Simulation summary

Compound & Space group & System & measured & Theory & Remark & Heat of formation [eV per atom] \\
\hline
ordered PtSe₀.₂₅S₁.₂₅Te₀.₅ & - & nanosheet & - & DFT-LDA & doubtful: it includes the strain energy of another functional's geometry & -0.37 \\
zirconium pentatelluride & Cmcm & nanosheet, 1-layer & - & PBE+D3(BJ) & - & -0.37 \\
ordered In₀.₅Ga₀.₅As₀.₅Sb₀.₅ & R3m & - & - & DFT-LDA & - & -0.09 \\
Cs₅AgS₃ & P-62m & - & - & PET-OMAD-S+D3(BJ) (machine-learned potential) & - & -0.97 \\
WC-type niobium nitride & - & - & NbN (ε, hexagonal, P63/mmc): formation enthalpy = -234 kJ/mol & DFT (PBE) & - & -1.17 \\
YCu2Er & Fm-3m & - & - & PET-OMat-S (machine-learned potential) & - & -0.26 \\
TiVMo₂S₈ & P-1 & - & - & DFT-LDA & doubtful: it includes the strain energy of another functional's geometry & -0.98 \\
InGaP2 & Cm & - & - & PBE+D3 & doubtful: it includes the strain energy of another functional's geometry & -0.37 \\
FeCo & P-6m2 & - & - & SevenNet-l3i5 (machine-learned potential) & - & -0.11 \\
Cd6Hg2MgZnSe10 & P1 & - & - & r2SCAN meta-GGA & - & -0.73 \\
bismuth antimonide & P2/m & - & - & PET-MAD-S 1.6 (machine-learned potential) & - & 0.00 \\
Hf₃Nb₅C₅N₃ & Amm2 & - & - & r2SCAN meta-GGA & - & -1.16 \\
Hf2TiN3 & Immm & - & - & optB88-vdW & doubtful: it includes the strain energy of another functional's geometry & -2.12 \\
ordered Ga₀.₅Al₀.₅N & P3m1 & - & - & DFT (PBE) & doubtful: it includes the strain energy of another functional's geometry & -0.84 \\
Ti₂InC & P6₃/mmc & - & - & r2SCAN meta-GGA & doubtful: it includes the strain energy of another functional's geometry & -0.83 \\
ordered Sr₀.₅Ca₀.₅Cd₂Sb₂ & C2/m & - & - & PET-MAD-S 1.6 (machine-learned potential) & - & -0.62 \\
Mn₄Co₃IrSi₄ & Pm & - & - & DFT-LDA & - & -0.42 \\
ordered GaTe₀.₅Se₀.₃₇₅S₀.₁₂₅ & P3m1 & - & - & PBE+D3(BJ) & - & -0.42 \\
rhombohedral antimony triselenide & - & nanosheet, 1-layer & - & PBE+D3(BJ) & - & -0.20 \\
ordered WSe₁.₅S₀.₅ & Cm & nanosheet, 1-layer & - & r2SCAN+D3(BJ) & - & -0.61 \\
Ag2GaSn & P-6m2 & - & - & r2SCAN meta-GGA & doubtful: it includes the strain energy of another functional's geometry & 0.15 \\
SnPb₃S₄ & Pm-3m & - & - & WC & doubtful: it includes the strain energy of another functional's geometry & -0.50 \\
BaNiF4 & Cmc21 & - & - & DFT (PBE) & - & -2.96 \\
TaWCo₆ & P-6m2 & - & - & r2SCAN+rVV10 & doubtful: it includes the strain energy of another functional's geometry & -0.01 \\
Mo₂CrN₃ & P-6m2 & - & - & DFT (PBE) & doubtful: it includes the strain energy of another functional's geometry & -0.35 \\
Fe₂Co₄Ni & C2/m & - & - & PET-OMat-S (machine-learned potential) & - & 0.02 \\
LAO & Imma & - & La2Al2O6 (R-3c): formation enthalpy = -3588 kJ/mol (298 K) & r2SCAN+D3(BJ) & - & -3.68 \\
InAl₂BP₄ & P3m1 & - & - & PBEsol+D3 & doubtful: it includes the strain energy of another functional's geometry & -0.19 \\
ordered In₀.₅Ga₀.₅S & P6₃mc & nanosheet, 1-layer & - & DFT-LDA & doubtful: it includes the strain energy of another functional's geometry & -0.60 \\
Lu2InSbO6 & R3 & - & - & DFT (PBE) & - & -2.32 \\
AuAl & P21/m & - & AuAl (phase not stated): formation enthalpy = -18.5 kcal/mol (298 K) & DFT (PBE) & - & -0.41 \\
ZrSn3C4 & P-43m & - & - & DFT (PBEsol) & - & 0.58 \\